Computed values

Task: estimate the r²SCAN and r²SCAN+rVV10 result for BaAgAuGeS4 (C2).
Answer: maximum polar LO phonon wavenumber 414 cm⁻¹

Q: What does r²SCAN give for HfO₆SrTe (P3̄1c, #163)?
A: The maximum polar LO phonon wavenumber is 714 cm⁻¹.

Task: estimate the r²SCAN and r²SCAN+rVV10 result for erbium chloride (C2/m, #12).
Answer: maximum polar LO phonon wavenumber 281 cm⁻¹

Q: What does r²SCAN give for BrO₄TbW (P1̄, #2)?
A: The maximum polar LO phonon wavenumber is 997 cm⁻¹.

Q: What does r²SCAN give for O₈Se₃Sr₂ (P1̄, #2)?
A: The maximum polar LO phonon wavenumber is 921 cm⁻¹.

Q: What does r²SCAN give for CdMg₃O₄ (Cmmm, #65)?
A: The maximum polar LO phonon wavenumber is 660 cm⁻¹.

Task: estimate the r²SCAN+U+rVV10 and HSE06 result for WF5 (C2/c).
Answer: maximum polar LO phonon wavenumber 748 cm⁻¹

Task: estimate the r²SCAN result for O₈SrTe₃ (P4₂/m, #84).
Answer: maximum polar LO phonon wavenumber 731 cm⁻¹

Task: estimate the r²SCAN result for orthorhombic barium fluoride.
Answer: maximum polar LO phonon wavenumber 377 cm⁻¹
As measured, BaF2 (Fm-3m) has a zone-centre LO phonon of 326 cm⁻¹ (infrared absorption).

Task: estimate the r²SCAN+U and HSE06 result for double perovskite Ca₂CoO₆W.
Answer: maximum polar LO phonon wavenumber 764 cm⁻¹

Task: estimate the r²SCAN+rVV10 and HSE06 result for Ag₂F₃O (P1̄, #2).
Answer: maximum polar LO phonon wavenumber 559 cm⁻¹

Q: What does r²SCAN and HSE06 give for double perovskite Ba₂LuO₆Ru?
A: The maximum polar LO phonon wavenumber is 715 cm⁻¹.